Computed values

[r2SCAN+rVV10] initially bare amorphous Al2O3, after adsorbing 0.9 HCl per nm², 1.11 nm² cell (remark: a rebuilt layer, which a real surface needn't reach; from a provisional projection; one patch of a glass that a learned potential made): mean Cl-Al ICOHP for added Cl bonded to 1 Al = -7.61 eV, ICOBI_avg (Cl–Al) for added Cl with 1 Cl–Al bonds = 0.91